Formula  Symmetry  System  Theory  Remark  Result
Zr2PdH2  I4/mmm  r2SCAN structure  r²SCAN + spin-orbit coupling + Boltzmann transport with a constant relaxation time  the same calculation in r2SCAN missed its lab check on Hall coefficients for a constant mean free path  ordinary RH (B ∥ a, B → 0, 295 K) -0.906 ×10⁻¹⁰ m³/C; low-field ordinary Hall coefficient RH at 295 K for B ∥ c 0.451 ×10⁻¹⁰ m³/C; direction-averaged ordinary low-field Hall coefficient RH at 295 K (negative for electrons) -0.454 ×10⁻¹⁰ m³/C
Si(001)-(2×1):H surface, apart from the reacting sites  -  reaction Br* + H* → HBr(g) (recombinative desorption) at the two atoms of one dimer (Ge-Br and Ge-H), 2.36 nm² cell  r²SCAN+rVV10  the saddle may be that of another motion  zero-point energy difference between transition state and initial state -0.05 eV
elementary step SiI3N(CH3)2(ad) → N(CH3)2(ad) + SiI3(ad) on TiSi(210) terminated by Si atoms (axis order b < c < a)  -  -  harmonic transition-state theory on rev-vdW-DF2  this method missed its lab check on barriers; only an estimate, as no saddle converged; further bonds break past the saddle  base-10 logarithm of the forward reaction rate constant in s⁻¹ at 200 °C 6.6; base-10 logarithm of the forward reaction rate constant in s⁻¹ at 300 °C 7.7; base-10 logarithm of the forward reaction rate constant in s⁻¹ at 400 °C 8.4; log10 of the reactive sticking probability at 300 °C -0.1
O-covered Mo(110) (0.50 ML, threefold sites, 2×1)  -  intact adsorbed AlMe3, coverage 0.89 per nm²  r²SCAN on r²SCAN+rVV10 geometries  at best metastable, as a reacted form is lower  Φ (with adsorbate) 4.94 eV